Calculated properties

At the r2SCAN+SOC level, a (11-20) slab of Sc2AuGa3 (P3m1) (8.6 Å thick) shows a work function of 4.3 eV. At the rMS-RPBEl level, a (001) slab of Co4InS8 (F-43m) (4.8 Å thick) shows a net magnetic moment of 0.2 μB/atom. At the HSE12s level, Ba4CaTa3O12 (Im-3m) shows a density of states within about 0.4 eV of the Fermi level of 0.231 states/eV per atom, a shear modulus (Hill average) of 84.68 GPa, a Young's modulus (Hill average) of 216.3 GPa, an elastic constant C11 of 294.3 GPa, an elastic constant C12 of 95.39 GPa and an elastic constant C44 of 76.05 GPa. At the GGA-PBEsol level, a (10-10) slab of NbV5 (P-3m1) (3.7 Å thick) shows a surface energy of 2.9 J/m2.